DFT results

Within ωB97M-V/SMD//B3LYP-D4 with no outer waters, the [MoO3(C2H4NO2)2]²⁻ anion in water (distorted octahedral, singlet, ligand bound by 2 amine N and 1 carboxyl O; ligand, in any protonation state: glycinate) is found to have a Mo–O(carboxyl) Wiberg bond index of 0.29, a lowest Wiberg bond order from Mo to the ligand's amine N of 0.23, a highest Wiberg bond order from Mo to the ligand's amine N of 0.27, a lowest Mo–oxo Wiberg bond index of 1.47 and a Mo–O(oxo) Wiberg bond order (max.) of 1.50.